DFT results

Compound; Case; Theory; Remark; Core-level Ga 2p3/2 binding energy (from the vacuum level of the adsorbate-free surface, calibrated to one measured line) [eV]
OH-terminated amorphous InGaZnO₄ (6.9 OH nm⁻²); "surface Ga atom (bonded to 4 O, and to O of the adsorbate; 2.4 Å below the adsorbate-free surface's top heavy atom) beside intact adsorbed acetic acid, surface coverage 0.86 nm⁻²"; HSE06 ΔSCF on r²SCAN+rVV10 geometries; "its lab check passed, but had no case like this; one small patch, and a learned potential made the glass; the surface is metastable, as it has a lower form; its calibration, in a metal, may not carry over"; 1122.49